[r2SCAN on HSE06 geometries] Si (silicon), hydrogen-carbon pair (H_{i}–C_{i}), charge 0, spin 1/2, about C1 symmetry, nucleus: Si with 4 Si at 2.37 to 2.44 Å, 3.34 Å from the atom with the most spin: spin-up minus spin-down electron count in the atom's Voronoi cell = 0.036 electrons
[r2SCAN on HSE06 geometries] InGaZnO4 (IGZO) (No. 10), iron replacing gallium (Fe_{Ga}), Ga and Zn ordered in rows, charge 0, spin 5/2, about Cs symmetry, nucleus: O with 1 Ga at 1.87 Å, 2 Zn at 1.98 Å and 1 Fe at 2.17 Å, 2.17 Å from the atom with the most spin: spin-up minus spin-down electron count in the atom's Voronoi cell = 0.072 electrons
[DD-PBE0 on HSE06 geometries] hafnon (hafnium orthosilicate), nitrogen replacing oxygen (N_{O}), charge 0, spin 1/2, about Cs symmetry, nucleus: Hf with 7 O at 2.10 to 2.29 Å and 1 N at 2.16 Å, 2.16 Å from the atom with the most spin: spin-up minus spin-down electron count in the atom's Voronoi cell = -0.002 electrons
[HSE06] monoclinic hafnia, tungsten replacing hafnium (W_{Hf}), charge -2, spin 1, about C1 symmetry, nucleus: W with 6 O at 2.03 to 2.36 Å, part of the defect and with the most spin (remark: this charge is never the stable one): spin-up minus spin-down electron count in the atom's Voronoi cell = 1.564 electrons, site-projected net spin of s character (PAW sphere) = 0.086 electrons, spin-up minus spin-down p occupation in the atom's PAW sphere = 0.003 electrons, N_d↑ − N_d↓ in the atom's PAW sphere = 1.439 electrons, atomic f spin population ρ_f (PAW sphere) = 0.001 electrons
[PBEsol on HSE06 geometries] rutile SnO2 (P42/mnm), N on O's site, charge +3, spin 1, about C1 symmetry, nucleus: Sn with 6 O at 1.98 to 2.31 Å, 2.99 Å from the atom with the most spin (remark: this charge is never the stable one): spin-up minus spin-down electron count in the atom's Voronoi cell = 0.016 electrons
[DD-PBE0 on HSE06 geometries] 4H-silicon carbide (No. 186), vacancy-chlorine pair (V_{Si}–Cl_{C}), 4H polytype, charge +2, spin 3/2, on the hexagonal site of Si and the quasi-cubic site of C, about Cs symmetry, nucleus: Si with 4 C at 1.85 to 1.89 Å, 1.85 Å from the atom with the most spin, mean of 2 alike (remark: a state with opposed spins is lower; the ground state is unsure): spin-up minus spin-down electron count in the atom's Voronoi cell = 0.011 electrons
[r2SCAN on HSE06 geometries] quartz (silicon dioxide) (No. 154), magnesium-carbon pair (Mg_{Si}–C_{Si}), charge -1, spin 1/2, about C1 symmetry, nucleus: C with 3 O at 1.21 to 1.32 Å, part of the defect, 2.55 Å from the atom with the most spin: spin-up minus spin-down electron count in the atom's Voronoi cell = -0.001 electrons
[r2SCAN on HSE06 geometries] Si2N2O (Cmc21), interstitial H next to interstitial H, charge +1, spin 1/2, about C1 symmetry, nucleus: Si with 1 O at 1.61 Å and 3 N at 1.70 to 1.82 Å, 3.35 Å from the atom with the most spin (remark: this charge is never the stable one): spin-up minus spin-down electron count in the atom's Voronoi cell = 0.001 electrons
[PBEsol on HSE06 geometries] zinc-blende SiGe (F-43m), C on Si's site next to a vacancy of Si, an ordered alloy, charge -1, spin 1/2, about Cs symmetry, nucleus: Si with 4 Ge at 2.40 to 2.45 Å, 4.33 Å from the atom with the most spin, mean of 2 alike (remark: the ground state is unsure; may be spin-contaminated): spin-up minus spin-down electron count in the atom's Voronoi cell = 0.016 electrons
[r2SCAN on HSE06 geometries] rutile titania (No. 136), vacancy-aluminum pair (V_{O}–Al_{Ti}), charge 0, spin 1/2, about C1 symmetry, nucleus: O with 3 Ti at 1.86 to 2.00 Å, 2.0 Å from the atom with the most spin: spin-up minus spin-down electron count in the atom's Voronoi cell = 0.013 electrons
[HSE06] monoclinic ZrO2 (P21/c), interstitial Zr, charge -1, spin 1/2, about C1 symmetry, nucleus: Zr with 6 O at 2.13 to 2.48 Å and 2 Zr at 2.63 to 2.67 Å, part of the defect, 2.67 Å from the atom with the most spin: spin-up minus spin-down electron count in the atom's Voronoi cell = 0.218 electrons, site-projected net spin of s character (PAW sphere) = 0.023 electrons, spin-up minus spin-down p occupation in the atom's PAW sphere = 0.015 electrons, N_d↑ − N_d↓ in the atom's PAW sphere = 0.100 electrons, atomic f spin population ρ_f (PAW sphere) = 0.001 electrons
[PBEsol on HSE06 geometries] GaAs (gallium(III) arsenide), vacancy-nitrogen pair (V_{Ga}–N_{As}), charge -1, spin 1, about Cs symmetry, nucleus: Ga with 4 As at 2.46 to 2.49 Å, 4.5 Å from the atom with the most spin, mean of 2 alike: spin-up minus spin-down electron count in the atom's Voronoi cell = 0.028 electrons
[HSE06] β-silicon nitride, carbon-boron pair (C_{N}–B_{Si}), charge +1, spin 1/2, on the N site with 3 Si at a mean 1.73 Å, about C1 symmetry, nucleus: Si with 3 N at 1.72 to 1.73 Å and 1 C at 1.88 Å, 1.88 Å from the atom with the most spin: spin-up minus spin-down electron count in the atom's Voronoi cell = 0.007 electrons, site-projected net spin of s character (PAW sphere) = -0.004 electrons, spin-up minus spin-down p occupation in the atom's PAW sphere = -0.005 electrons, N_d↑ − N_d↓ in the atom's PAW sphere = 0.007 electrons